DFT results

Formula  Space group  Method  Bader volume averaged over Sc sites [Å3]  Bader volume averaged over Ru sites [Å3]  Bader volume averaged over Sn sites [Å3]  Bader volume averaged over Si sites [Å3]
Sc3Ru3Sn2Si  P-62m, #189  r²SCAN  10.7  21.1  25.3  11.7